compound  symmetry  case  theory  remark  result
tetragonal Ba$_{3}$Hf$_{3}$Al$_{2}$  P$\bar{4}$m2, tetragonal  at p = 1.5 GPa  WC  -  electronic density of states near the Fermi level (within about 0.2 eV) 1.212 states/eV per atom
tetragonal AuNi$_{2}$  I4/mmm, tetragonal  spin polarization neglected  PBE  doubtful  electronic density of states near the Fermi level (within about 0.4 eV) 1.532 states/eV per atom
tetragonal KNi$_{2}$PBr  I4mm, tetragonal  at p = 1 GPa  PBE  -  volume change -2.314 %
monoclinic ZnVAsO$_{6}$  Cm, monoclinic  -  r2SCAN  -  ρ 4.449 g/cm^3; average distance from each atom to its closest neighbor 1.732 angstrom; unit cell dimension a 9.361 angstrom; b-axis lattice constant 3.617 angstrom; lattice parameter c 6.504 angstrom; angle between the a and c axes of the conventional cell 103.2 °
monoclinic CoAl$_{2}$  C2/c, monoclinic  lattice fixed to that of CoIn$_{2}$  PBEsol  doubtful  electronic density of states near the Fermi level (within about 0.4 eV) 0.755 states/eV per atom
monoclinic SnHfSi$_{2}$O$_{8}$  Pm, monoclinic  -  TPSS  doubtful: it includes the strain energy of another functional's geometry  formation energy -2.55 eV atom⁻¹
tetragonal Ca$_{8}$Sb$_{4}$OH$_{2}$  I4/mmm, tetragonal  -  vdW-DF  -  formation energy -1.38 eV atom⁻¹
InGaN2  P-4m2  -1% biaxial strain in the (001) plane  SevenNet-0 (machine-learned potential)  -  E$_{strain}$ 1.549 meV atom⁻¹; average in-plane stress (σ$_{xx}$ + σ$_{yy}$)/2 (tensile > 0) -1.768 GPa